Within RPBE//rev-vdW-DF2, the reaction Ru(CH3)Cp(CO)2* → Ru(cyclo[CCHCHCHCH])(CH3)(CO)2* + H* on Ru(0001) precovered with 10.1 O per nm² (A = 1.59 nm²) (remark: the reactant is unbound in this method, so this means little) is found to have a transition-state energy relative to the adsorbed reactant of 0.28 eV.
Within rev-vdW-DF2, the reaction ScCp2Cl* → ScCpCl* + (Cp)* on Al/Sc-terminated Al3Sc(111) precovered with 10.3 Sc per nm² (A = 2.03 nm²) (remark: this method missed its lab check on clean surfaces' barriers; the program warned about an electronic state; an adsorbed state may be short-lived; it may split as it lands; DFT didn't follow the whole path) is found to have a transition-state energy relative to the adsorbed reactant of 0.40 eV.
the reaction SiH3N(CH3)2* → SiH2N(CH3)2* + H* on Si-terminated MnP-type RhSi(011) (axes b < a < c) precovered with 3.8 CH2CHCH2 per nm² (A = 1.58 nm²) was studied in r²SCAN+rVV10//rev-vdW-DF2 (remark: the same calculation in rev-vdW-DF2 missed its lab check on clean surfaces' barriers; the layer rearranges into a higher form than its reference, and a lower one may exist; an adsorbed state may be short-lived; it may split as it lands; the layer has a lower arrangement that the search missed), where its transition-state energy relative to the adsorbed reactant equals 0.01 eV.
the reaction AlH(dmap)* → Al(dmap)* + H* on Al/Cu-terminated η2-CuAl(001) (axes b < c < a) (dmap: 1-dimethylamino-2-propoxide) was studied in RPBE//rev-vdW-DF2, where its transition-state energy relative to the adsorbed reactant equals 0.64 eV.
the reaction AlH(CH3)2* → Al(CH3)2* + H* on Al-terminated RuAl(100) precovered with 14.9 Al per nm² (1.07 nm² cell) was studied in optB88-vdW//rev-vdW-DF2 (remark: the same calculation in rev-vdW-DF2 missed its lab check on clean surfaces' barriers; the barrier may be too high, as the path starts above the reactants' lowest state; the layer is metastable), where its transition-state energy relative to the adsorbed reactant equals 0.39 eV, its reverse activation energy relative to the separately adsorbed products equals 0.27 eV, its Ea,app (from the gas-phase reactant) equals -1.12 eV and its transition-state energy relative to that on the clean surface, both referenced to the gas phase equals -0.19 eV.
SiCl2F2* → SiCl2F* + F* on Si/Ti-terminated Ti5Si3(0001) was studied in r²SCAN+rVV10//rev-vdW-DF2 (remark: the same calculation in rev-vdW-DF2 missed its lab check; run without spin, with rev-vdW-DF2's change with spin added; the program warned about an electronic state; the barrier may be too low, as DFT didn't follow the whole path; it probably has a faster way to split), where its transition-state energy relative to the adsorbed reactant equals 0.23 eV and its Ea,app (from the gas-phase reactant) equals -2.02 eV.
the reaction cyclo[CH2CH2CH2CHCH]* → cyclo[CH2CH2CHCHCH]* + H* on Ni/Si-terminated NiSi(010) (axes b < a < c) was studied in RPBE//rev-vdW-DF2 (remark: the saddle has no imaginary mode on a rigid slab; the barrier may be too low, as DFT didn't follow the whole path), where its transition-state energy relative to the adsorbed reactant equals 1.31 eV and its Ea,app (from the gas-phase reactant) equals 0.49 eV.
the surface reaction Al(N(CH3)2)F(ads) → AlF(ads) + N(CH3)2(ads) on aluminum-terminated NiAl(100) was studied in rev-vdW-DF2 (remark: this method missed its lab check), where its transition-state energy relative to the adsorbed reactant equals 0.85 eV.
the formation of NH* and H* from adsorbed NH2 on (010)-oriented ScSi with Sc/Si surface termination (Miller indices for c < a < b) was studied in optB88-vdW//rev-vdW-DF2 (remark: the same calculation in rev-vdW-DF2 missed its lab check), where its transition-state energy relative to the adsorbed reactant equals 1.96 eV.
the reaction SiHN(CH3)2* → SiN(CH3)2* + H* on Mo/Si-terminated tetragonal MoSi2(110) was studied in optB88-vdW//rev-vdW-DF2 (remark: the same calculation in rev-vdW-DF2 missed its lab check), where its transition-state energy relative to the adsorbed reactant equals 0.15 eV.
Within r²SCAN+rVV10//rev-vdW-DF2, the surface reaction WO(C2H5)F3_ads → WO(C2H4)F3_ads + H_ads on single-crystal W(110) (remark: the same calculation in rev-vdW-DF2 missed its lab check) is found to have a transition-state energy relative to the adsorbed reactant of 0.86 eV.
CoCl2* → CoCl* + Cl* on Al/Co-terminated CoAl(110) with 3.3 preadsorbed CH3CH(CH2)CH3 per nm² (A = 0.91 nm²) was studied in r²SCAN+rVV10//rev-vdW-DF2 (remark: the same calculation in rev-vdW-DF2 missed its lab check on clean surfaces' barriers; the energy of spin polarization is rev-vdW-DF2's; the saddle has no imaginary mode on a rigid slab; the barrier may be too low, as DFT didn't follow the whole path; the slab's lower magnetic state isn't used; may be off by tenths of an eV, from the treatment of spin), where its transition-state energy relative to the adsorbed reactant equals 0.42 eV and its reverse activation energy relative to the separately adsorbed products equals 1.46 eV.
the reaction CH2CN* → CHCN* + H* on Hf/N-terminated HfN(100) was studied in rev-vdW-DF2 (remark: this method missed its lab check), where its transition-state energy relative to the adsorbed reactant equals 1.27 eV.
the reaction N2H4* → 2 NH2* on Ir(211) precovered with 1.6 acac per nm² (1.82 nm² cell, acac: acetylacetonate) was studied in r²SCAN+rVV10//rev-vdW-DF2 (remark: the same calculation in rev-vdW-DF2 missed its lab check on clean surfaces' barriers; the layer rearranges into a higher form than its reference, and a lower one may exist; the layer has a lower arrangement that the search missed; the search may have missed a lower arrangement of the layer), where its transition-state energy relative to the adsorbed reactant equals 0.42 eV.
Within r²SCAN+rVV10//rev-vdW-DF2, the surface reaction CHCHO_ads → C2H2_ads + O_ads on single-crystal Rh(100) (remark: the same calculation in rev-vdW-DF2 missed its lab check) is found to have a transition-state energy relative to the adsorbed reactant of 1.21 eV.
the reaction Al(CH3)2Cl* → Al(CH3)Cl* + CH3* on Al-terminated γ-TiAl(110) precovered with 17.5 Al per nm² (A = 1.37 nm²) was studied in r²SCAN+rVV10//rev-vdW-DF2 (remark: the same calculation in rev-vdW-DF2 missed its lab check on clean surfaces' barriers; an adsorbed state may be short-lived; the barrier may be too high, as the path starts above the reactants' lowest state; the slab's lower magnetic state isn't used), where its transition-state energy relative to the adsorbed reactant equals 0.53 eV.
Within RPBE//rev-vdW-DF2, the reaction Mo((CH3)3CN)2Cl2* → Mo((CH3)3CN)2Cl* + Cl* on Mo(110) precovered with 3.4 C2H5 per nm² (A = 1.75 nm²) (remark: it may split as it lands; the saddle has no imaginary mode on a rigid slab) is found to have a transition-state energy relative to the adsorbed reactant of 0.03 eV.
the elementary step Ta(CH3)3Cl2* → Ta(CH2)(CH3)2Cl2* + H* on Al3Ta(110) (Al termination) with C2H5 pre-adsorbed at 5.0 per nm² (A = 1.4 nm²) was studied in r²SCAN+rVV10//rev-vdW-DF2 (remark: the same calculation in rev-vdW-DF2 missed its lab check on clean surfaces' barriers; the layer rearranges into a higher form than its reference, and a lower one may exist; a lower path may have been missed), where its transition-state energy relative to the adsorbed reactant equals 1.99 eV and its Ea,app (from the gas-phase reactant) equals 1.52 eV.
the surface step SiH3N(CH3)2* → N(CH3)2* + SiH3* on Si-terminated C54-TiSi2(111) with a preadsorbed Cl coverage of 10.3 nm⁻² (A = 1.36 nm²) was studied in r²SCAN+rVV10//rev-vdW-DF2 (remark: the same calculation in rev-vdW-DF2 missed its lab check on clean surfaces' barriers; the surface itself rearranges; the layer rearranges into a lower form than its reference; it may split as it lands; the layer has a lower arrangement that the search missed; the barrier may be too high, as the path starts above the reactants' lowest state; counts from the reactant's rearranged layer; the top may be too high, as its layer is in a higher form than the reactant's; may include a further rebuilding of the surface; DFT didn't follow the whole path), where its transition-state energy relative to the adsorbed reactant equals 2.77 eV.
Within RPBE//rev-vdW-DF2, conversion of the ring species cyclo[C(CO)CHCHCHCH]* to cyclo[C(CO)CCHCHCH]* with release of H* onto Pt(111) is found to have a transition-state energy relative to the adsorbed reactant of 1.25 eV and an Ea,app (from the gas-phase reactant) of -0.15 eV.
chlorine transfer from cyclo[C(CH3)(SiCl2)CHCHCHCH]* to the Si-terminated ZrSi2(021) surface (axes c < a < b), giving cyclo[C(CH3)(SiCl)CHCHCHCH]* + Cl* was studied in optB88-vdW//rev-vdW-DF2 (remark: the same calculation in rev-vdW-DF2 missed its lab check), where its transition-state energy relative to the adsorbed reactant equals 0.38 eV.
Within optB88-vdW//rev-vdW-DF2, the elementary step SiH2Cl2* → SiHCl2* + H* on the EtCp-precovered (3.4 per nm²) Si-terminated CoSi2(111) surface (A = 1.49 nm²) (remark: the same calculation in rev-vdW-DF2 missed its lab check on clean surfaces' barriers; the layer has a lower arrangement that the search missed; the barrier may be too high, as the path starts above the reactants' lowest state; DFT didn't follow the whole path) is found to have a transition-state energy relative to the adsorbed reactant of 0.70 eV and an Ea,app (from the gas-phase reactant) of 0.17 eV.
the surface reaction SiCl4* → SiCl3* + Cl* on nickel-terminated δ-Ni2Si(100) (axes b < a < c) precovered with 15.3 silicon atoms/nm² (A = 1.05 nm²) was studied in optB88-vdW//rev-vdW-DF2 (remark: the same calculation in rev-vdW-DF2 missed its lab check on clean surfaces' barriers), where its transition-state energy relative to the adsorbed reactant equals 0.70 eV, its reverse activation energy relative to the separately adsorbed products equals 1.62 eV and its Ea,app (from the gas-phase reactant) equals 0.10 eV.
the reaction Cu(Me-amd)* → Cu* + Me-amd* on Al-terminated θ-CuAl2(001) precovered with 16.4 H per nm² (1.46 nm² cell, Me-amd: N,N'-dimethylacetamidinate) was studied in r²SCAN+rVV10//rev-vdW-DF2 (remark: the same calculation in rev-vdW-DF2 missed its lab check on clean surfaces' barriers; the surface itself rearranges; the layer rearranges into a higher form than its reference, and a lower one may exist; an adsorbed state may be short-lived; it may split as it lands; the saddle has no imaginary mode on a rigid slab; the search may have missed a lower arrangement of the layer; may include a further rebuilding of the surface), where its transition-state energy relative to the adsorbed reactant equals 0.13 eV.